First-principles data

At the HSE06 level, Ca7Mg2Sb2Te6 (R-3m) shows a calculated band-gap energy of 0.78 eV.

According to r2SCAN+rVV10, CdNiF6 (R-3) has a calculated band-gap energy of 2.11 eV.